DFT results

## single Mn adatom at a densely packed step edge of Ni(100)
RPBE results
remark: the same calculation in r2SCAN+rVV10 missed its lab check on barriers
activation energy for adatom hopping on the upper terrace: 0.476 eV
barrier to adatom hopping along the ascending step edge, on the lower terrace side: 0.293 eV
energy barrier for an adatom at the upper step edge to hop down to the lower terrace: 0.804 eV
EES (hopping), descent saddle relative to terrace saddle: 0.388 eV
descent saddle-point energy for the exchange mechanism, relative to the upper-edge adsorption site: 0.811 eV
saddle-point energy for step descent by exchange relative to the terrace-diffusion saddle point: 0.395 eV

## interstitial hydrogen in amorphous gallium zinc oxide (Ga:Zn = 1:1), 162-atom sample no. 4
HSE06 + transition-state theory with r²SCAN prefactors results
remark: a learned potential made the glass; the activation energy is too high, to judge by measurements
log10 D (cm²/s) at 100 °C, q = +1: -16.3
log10 D (cm²/s) at 200 °C, q = +1: -13.1
log10 D (cm²/s) at 300 °C, q = +1: -11.0
log10 D (cm²/s) at 400 °C, q = +1: -9.7